alpha-quartz SiO2 [P3221], N on O's site next to interstitial Cu, charge +1, spin 1/2, about C1 symmetry, nucleus: O with 2 Si at 1.63 to 1.67 Å and 1 Cu at 2.31 Å, 2.31 Å from the atom with the most spin
functional: DD-PBE0 on HSE06 geometries
¹⁷O A_iso: -24.4 MHz
A_dip(¹⁷O) (A∥ = A_iso + 2A_dip): -5.94 MHz
¹⁷O quadrupole coupling constant: -4.80 MHz
N↑ − N↓ in the atom's Voronoi cell: 0.028 electrons